[HSE06 hybrid DFT] Ga2SbSe4 in No. 87: volume = 27 Å³ per atom